Rb2TlSb3 (R3m) | r2SCAN+rVV10 | formation energy: -0.38 eV atom⁻¹
SrFe2N3 (#14) | r²SCAN | magnetic moment: 0.00 Bohr magnetons per atom